Calculated properties

Task: estimate the PET-OMat-S (machine-learned potential) result for Ge4Si (C2/m, #12) ((100)-plane biaxial strain: +0.8%).
Answer: E(ε) − E(0) 1.256 meV per atom and direction-averaged in-plane stress σip (positive for tension) 1.089 GPa